compound & system & functional & WBI(Bi–O), ligand sulfuryl group & lowest Wiberg index between bismuth and an aqua ligand & largest Bi–water Wiberg bond order \\
\hline
aqueous [Bi(HSO4)(H2O)7]²⁺ & dodecahedral, singlet, ligand bound by 1 sulfuryl O, protonated at sulfuryl O; ligand, in any protonation state: sulfate & ωB97M-V/SMD//B3LYP-D4 with no outer waters & 0.25 & 0.17 & 0.27 \\